DFT results

Calculations on a (100)-cut slab of Ca4Sb2N (about 10 Å thick (on the ordered crystal's own axes)) with hybrid DFT (HSE06) yield a calculated E_gap of 0.00 eV.
With hybrid DFT (HSE06), we obtain for the CaMgGa3 (100) surface [I-4m2] (8.5 Å film) a calculated E_gap of 0.00 eV.
With hybrid DFT (HSE06), we obtain for TiCu2Ag6 [Immm] a calculated E_gap of 0.00 eV.
Calculations on the (110) surface of MgScRhPd [F-43m] (11.2 Å film) with hybrid DFT (HSE06) yield a calculated E_gap of 0.00 eV.
Calculations on CaIrAu [Imma] with DFT (LDA) yield a calculated E_gap of 0.00 eV.
Calculations on Hf6In5Sb [Cmmm] with r²SCAN+SOC yield a calculated E_gap of 0.00 eV.
Calculations on the Pt4Zn3Ga (100) surface [I4/mmm] (10.0 Å film) with HISS yield a calculated E_gap of 0.00 eV.
Calculations on the (110) surface of La5Zn4Al [P4/mmm] (10.4 Å film) with HSE12 yield a calculated E_gap of 0.00 eV.
Calculations on a 2D sheet of Hf3S4Se2 [P31m] (4 layers) with HSEsol yield a calculated E_gap of 1.49 eV.
With hybrid DFT (HSE06), we obtain for the Ta3W4Cr (110) surface [P4/mmm] (8.9 Å film) a calculated E_gap of 0.00 eV.
With HSE03, we obtain for the Ni2CuAl2 (11-20) surface [R3m] (8.0 Å film) a calculated E_gap of 0.00 eV.
With DFT (r2SCAN), we obtain for CaSn2BiSb [P21/m] a calculated E_gap of 0.00 eV.
Calculations on IrPtSi [P4/nmm] with HSE12 yield a calculated E_gap of 0.00 eV.
With DFT (PBEsol), we obtain for Ti2Co3NiAl10 [Amm2] a calculated E_gap of 0.00 eV.
Measurements on bulk MgTiO3 (R-3) find a band gap of 3.7 eV (298 K). With HISS, we obtain for the MgTiO3 (100) surface [P-1] (20.1 Å film) a calculated E_gap of 6.05 eV.
With hybrid DFT (HSE06), we obtain for the NiCuIn4 (101) surface [P4/mmm] (14.3 Å film) a calculated E_gap of 0.00 eV.